Within DFT-r2SCAN, Ti4Sc3Mn4MgO16 (space group P2/m) is found to have a net magnetic moment μ of 0.00 Bohr magnetons per atom.

La9Ni38 (space group R-3m) was studied in DFT-r2SCAN (remark: the magnetic order is undecided), where its net magnetic moment μ equals 0.24 Bohr magnetons per atom.

TaSr2O4 (space group I4/mmm) was studied in r2SCAN+rVV10, where its net magnetic moment μ equals 0.00 Bohr magnetons per atom.

zinc diselenide (space group P42/m) was studied in r2SCAN+rVV10, where its net magnetic moment μ equals 0.00 Bohr magnetons per atom.

Within DFT-r2SCAN, cubic Mn7CaO12 is found to have a net magnetic moment μ of 1.35 Bohr magnetons per atom.

V2Y2Si3O12 (space group C2/c) was studied in r2SCAN+U+rVV10, where its net magnetic moment μ equals 0.00 Bohr magnetons per atom.

Be4CuBTe6 (space group C222) was studied in r2SCAN+rVV10, where its net magnetic moment μ equals 0.00 Bohr magnetons per atom.

AlCuK2F6 (space group I4/mmm) was studied in r2SCAN+rVV10, where its net magnetic moment μ equals 0.00 Bohr magnetons per atom.

Within r2SCAN+rVV10, Cd8Hg22GdLiS32 (space group P-42m) (remark: the magnetic order is undecided) is found to have a net magnetic moment μ of 0.11 Bohr magnetons per atom.

Within r2SCAN+rVV10, spinel CdY2Se4 (space group Fd-3m) is found to have a net magnetic moment μ of 0.00 Bohr magnetons per atom.

Pt7Sc (space group Cmmm) was studied in DFT-r2SCAN, where its net magnetic moment μ equals 0.00 Bohr magnetons per atom.

Within DFT-r2SCAN, Sc6CsTe8 (space group P-3) is found to have a net magnetic moment μ of 0.14 Bohr magnetons per atom.